Simulation summary

initially clean Rh(100) after adsorption of 0.9 H atoms per nm², surface area of 1.15 nm² per cell | r2SCAN+rVV10 (remark: from a provisional projection; its electronic state is in doubt) | baseline mean ICOHP per surviving Rh–Rh back bond, prior to modification, surface Rh that goes on to bond 1 added H: -1.33 eV | mean ICOHP per intact Rh–Rh back bond in the modified surface, surface Rh carrying 1 added H: -1.24 eV